Computed values

Formula	Space group	Theory	HSE06 hole DOS mass [m_0]
triclinic CuGe12P3Si16	P1	HSE06 with spin-orbit coupling where it matters, at 300 K	0.75